Simulation summary

- AlPdNi4P [P4/mmm]: r²SCAN density of states at the Fermi level 0.16 per eV per atom
- NH4InI3 [Pmm2]: r2SCAN+rVV10 density of states at the Fermi level 0.11 per eV per atom
- FeTa3Zr2 [P6_3/mmc]: r²SCAN density of states at the Fermi level 0.73 per eV per atom
- Sn2GaY8 [C2/m]: r²SCAN density of states at the Fermi level 0.85 per eV per atom